When Mo (100) (Im3̄m) on PdGe (101) (Pnma) is calculated with r²SCAN+rVV10, the work of separation (WoS) is 3.85 J m⁻², the shortest film–substrate distance is 2.48 Å and the Φ(Mo) − Φ(PdGe) is -0.854 eV. When In0.3125Ga0.6875P/ZnSe0.875Te0.125 on Ge(110) is calculated with HSE06+SOC (remark: this method failed a lab check: barrier for electrons), the CBO (ZnSe₀.₈₇₅Te₀.₁₂₅ relative to In₀.₃₁₂₅Ga₀.₆₈₇₅P) is -0.0670 eV. When the Ta₄N₅ (001) (I4/m)/AlN (101̄0) (P6₃mc) interface is calculated with r²SCAN+rVV10 with HSE06 band edges (remark: this method failed a lab check: a barrier's change between two metals on one substrate), the barrier height ΦBn is 2.18 eV and the barrier height ΦBp is 3.46 eV. When Ho₂PtAl₃ (R3̄m) is calculated with r2SCAN meta-GGA, the V/N is 18.9 Å³ per atom. We ran r2SCAN meta-GGA on Sn₇GeO₁₆ (Immm) and found that its rigidity modulus is 101 GPa and its elastic modulus (E) is 261 GPa. When Ba₄As₂Br (I4̄2d) is calculated with r²SCAN+rVV10, the V/N is 35.0 Å³ per atom. When an a-La₀.₆Si₀.₄O₁.₀₃N₀.₄₄ gate dielectric on 4H-SiC is calculated with r2SCAN meta-GGA (remark: a learned potential made the glass), the insulator mass density ρ is 5.01 g/cm^3 and the electronic contribution to the insulator's dielectric constant is 3.98. We ran r²SCAN+rVV10 on Mo(110) on Ta-ended TaN(10−11) (tungsten carbide structure) and found that its interfacial cleavage energy is 4.51 J m⁻², its adhesion work (no more than twice the surface energy of the metal) is 4.51 J m⁻², its angle of contact is 70.2 ° and its metal–substrate distance is 2.36 Å. When LaOCl (001) (P4/nmm) on a BiOI (001) (P4/nmm) substrate is calculated with r²SCAN+rVV10 with HSE06 band edges, the VBO (LaOCl relative to BiOI) is -0.619 eV and the CBO (LaOCl relative to BiOI) is 2.97 eV. We ran r²SCAN with HSE06 band edges on Ag on InGaAs2(110) (remark: this method failed a lab check: a barrier's change between two contacts on one III–V crystal; this method failed a lab check: a barrier's change between two nitrides or other such compounds on Si or Ge) and found that its barrier height ΦBn is 0.156 eV and its barrier height ΦBp is 0.363 eV. We ran r²SCAN+rVV10 on TlCl (110) (Pm3̄m) on YCuO₂ (101̄0) (P6₃/mmc) and found that its work of separation (WoS) is 0.592 J m⁻², its shortest film–substrate distance is 2.51 Å and its dipole potential step across the interface is -0.348 eV. We ran r²SCAN+rVV10 with HSE06 band edges on the NdSb (100) (Fm3̄m)/KCl (100) (Fm3̄m) interface (remark: this method failed a lab check: a barrier's change between two metals on one substrate; 4f levels left out) and found that its barrier height ΦBn is 1.48 eV and its barrier height ΦBp is 5.11 eV. We ran r²SCAN+rVV10 with HSE06 band edges on Fm-3m NaCl(100) on Fm-3m Li2O(111) and found that its VBO (NaCl relative to Li₂O) is -2.35 eV and its CBO (NaCl relative to Li₂O) is -2.33 eV. We ran r²SCAN+rVV10 with HSE06 band edges on PbTe (100) (Fm3̄m) on a TeO₂ (101) (P4₁2₁2) substrate and found that its VBO (PbTe relative to TeO₂) is 2.33 eV and its CBO (PbTe relative to TeO₂) is -1.41 eV. When Ir (110) (Fm3̄m) on TiIr₃ (110) (Pm3̄m), coincidence cell 3 is calculated with r²SCAN+rVV10, the work of separation (WoS) is 7.12 J m⁻², the shortest film–substrate distance is 2.67 Å and the Φ(Ir) − Φ(TiIr₃) is 0.318 eV. When an a-Er₀.₆Sr₀.₄O₁.₃ gate dielectric on GaN is calculated with dielectric-dependent PBE0 (remark: a learned potential made the glass; 4f levels left out), the calculated Eg,ins is 5.26 eV. We ran r²SCAN+rVV10 with HSE06 band edges on Pa-3 MgTe2(100) on R-3m Bi2Se3(0001) and found that its VBO (MgTe₂ relative to Bi₂Se₃) is 0.287 eV and its CBO (MgTe₂ relative to Bi₂Se₃) is 1.81 eV. When PbS (100) (Fm3̄m) on a SrH₂ (011) (Pnma) substrate is calculated with r²SCAN+rVV10 with HSE06 band edges, the VBO (PbS relative to SrH₂) is 1.84 eV and the CBO (PbS relative to SrH₂) is -1.92 eV. We ran r2SCAN meta-GGA on the (102) surface of Zr3Ru (P4/mmm) and found that its specific surface energy is 1.75 J m⁻². We ran r²SCAN with HSE06 band edges on a ZrC contact on ZnS (110) (remark: this method failed a lab check: a barrier's change between two contacts on one III–V crystal; this method failed a lab check: a barrier's change between two nitrides or other such compounds on Si or Ge) and found that its barrier height ΦBn is 1.07 eV and its barrier height ΦBp is 2.29 eV. When Rh(001) on MgCO3(10−14) (calcite structure) is calculated with r²SCAN+rVV10, the metal–substrate distance is 2.03 Å. When In₃SnO₆ (R3) is calculated with r2SCAN meta-GGA, the V/N is 13.1 Å³ per atom. When F-43m GaAs(110) on Pbam Ca2SnO4(101) is calculated with r²SCAN+rVV10, the work of separation (WoS) is 0.962 J m⁻², the shortest film–substrate distance is 1.89 Å and the dipole potential step across the interface is 1.64 eV. When the GaSb/InAlAs (In content 6.25%) heterojunction on a (110) InAs₀.₀₂₅P₀.₉₇₅ substrate is calculated with HSE06+SOC, the CBO (In₀.₀₆₂₅Al₀.₉₃₇₅As relative to GaSb) is 0.0808 eV, the VBO (GaSb relative to In₀.₀₆₂₅Al₀.₉₃₇₅As) is 1.31 eV, the calculated band gap Eg of GaSb is 0.397 eV and the calculated band gap Eg of In₀.₀₆₂₅Al₀.₉₃₇₅As is 1.79 eV. We ran r²SCAN+rVV10 with HSE06 band edges on Fm-3m CaO(100) on R-3m CdCN2(01-12) and found that its VBO (CaO relative to CdCN₂) is -0.949 eV and its CBO (CaO relative to CdCN₂) is 0.766 eV. When CaTiO₃ (010) (Pnma) on a SrZnF₄ (001) (I4₁/a) substrate is calculated with r²SCAN+rVV10 with HSE06 band edges, the VBO (CaTiO₃ relative to SrZnF₄) is 1.12 eV and the CBO (CaTiO₃ relative to SrZnF₄) is -2.61 eV. We ran r²SCAN+rVV10 with HSE06 band edges on Ar (110) (Fm3̄m) on a Bi₄Si₃O₁₂ (110) (I4̄3d) substrate and found that its VBO (Ar relative to Bi₄Si₃O₁₂) is -3.85 eV and its CBO (Ar relative to Bi₄Si₃O₁₂) is 1.72 eV. When KF (100) (Fm3̄m) on a ZnGa₂S₄ (100) (I4̄) substrate is calculated with r²SCAN+rVV10 with HSE06 band edges, the VBO (KF relative to ZnGa₂S₄) is -0.0708 eV and the CBO (KF relative to ZnGa₂S₄) is 4.76 eV. We ran r2SCAN meta-GGA on the (331) surface of Er2RuIr (Fm-3m) and found that its workfunction is 3.60 eV. When KF (100) (Fm3̄m) on PbTiO₃ (210) (P4mm) is calculated with r²SCAN+rVV10, the shortest film–substrate distance is 1.94 Å and the dipole potential step across the interface is -2.36 eV. When PbTi₃O₇ (P2₁/m) is calculated with r²SCAN+rVV10, the DFT (r2SCAN+rVV10) work of adhesion to the silver (001) surface is 0.79 J m⁻², the Ag(001) interface energy σ_int from r2SCAN+rVV10 is 1.45 J m⁻² and the r2SCAN+rVV10 wetting ratio with Ag(001) is 0.31. We ran r²SCAN+rVV10 with HSE06 band edges on SrO (100) (Fm3̄m) on a Hf₂N₂S (011̄1) (P3̄m1) substrate and found that its VBO (SrO relative to Hf₂N₂S) is -1.16 eV and its CBO (SrO relative to Hf₂N₂S) is 1.86 eV.